Calculated properties

r²SCAN+SOC run on Y3AuAl3Si2 [P-62m], (10-10) surface, 12.0 Å film finished: density of electronic states g(E) within roughly 0.2 eV on either side of the Fermi level = 0.407 states/eV per atom
r²SCAN+D3(BJ) run on rhombohedral MgSc2O [R3m, No. 160], (11-20) face, 9.6 Å slab finished: density of electronic states g(E) within roughly 0.2 eV on either side of the Fermi level = 0.878 states/eV per atom
r²SCAN run on MAX-phase V2GaC, (10-10) face, 7.5 Å slab finished: density of electronic states g(E) within roughly 0.2 eV on either side of the Fermi level = 0.765 states/eV per atom
r²SCAN run on tetragonal MnFe2CoNi2 [P4/mmm, No. 123], (110) face, 5.2 Å slab finished: density of electronic states g(E) within roughly 0.2 eV on either side of the Fermi level = 0.768 states/eV per atom, spin polarisation of the electronic states near the Fermi level = -63.53 %, highest spin magnetic moment among all atomic sites = 4.058 Bohr magnetons
TM run on tetragonal LaAu4 [I4/mmm, No. 139] finished: density of electronic states g(E) within roughly 0.2 eV on either side of the Fermi level = 0.361 states/eV per atom
HSE06 run on ZrNb2MoN4 [P3m1] finished: density of electronic states g(E) within roughly 0.2 eV on either side of the Fermi level = 0.329 states/eV per atom
HSE06 run on trigonal NbW4Mo [P3m1, No. 156], (11-20) face, 6.7 Å slab (remark: doubtful) finished: density of electronic states g(E) within roughly 0.2 eV on either side of the Fermi level = 0.644 states/eV per atom
r²SCAN run on tetragonal BaPdSi3 [I4mm, No. 107] finished: density of electronic states g(E) within roughly 0.2 eV on either side of the Fermi level = 0.366 states/eV per atom
GGA-PBEsol run on tetragonal La3Zn2 [I4/mmm, No. 139], (001) face, 9.5 Å slab finished: density of electronic states g(E) within roughly 0.2 eV on either side of the Fermi level = 0.994 states/eV per atom
HSE12 run on monoclinic Sr4RhAg2 [C2/m, No. 12], (110) face, 4.4 Å slab finished: density of electronic states g(E) within roughly 0.2 eV on either side of the Fermi level = 0.367 states/eV per atom
r²SCAN run on Fe4GaAl5 [P4/mmm] finished: density of electronic states g(E) within roughly 0.2 eV on either side of the Fermi level = 0.680 states/eV per atom, spin polarisation of the electronic states near the Fermi level = -52.79 %, highest spin magnetic moment among all atomic sites = 1.696 Bohr magnetons
r²SCAN run on tetragonal BaAuIn2Ge [I4mm, No. 107], (100) face, 9.3 Å slab finished: density of electronic states g(E) within roughly 0.2 eV on either side of the Fermi level = 0.625 states/eV per atom